DFT results

Formula & Space group & System & Functional & Remark & Result \\
\hline
Ca2HgGa & Pmc21 & (011) surface & DFT-r2SCAN & on the second side of (011), with the saddle 0.04 eV below the gas & kinetic barrier to dissociative adsorption of NH$_3$ gas with the r2SCAN meta-GGA 0.00 eV \\
(11$\bar{2}$2)-oriented KWO$_3$ surface & P6$_3$/mmc & - & r2SCAN+rVV10 & - & surface energy per unit area 1.1 J m-2 \\
Li$_2$CuVS$_4$ & I$\bar{4}$2m & - & DFT-r2SCAN & - & G 15 GPa; Young's modulus E 40 GPa \\
CaCuO2 & P4/mmm & - & DFT-HSE06 & - & average volume per atom 12 Å³/atom \\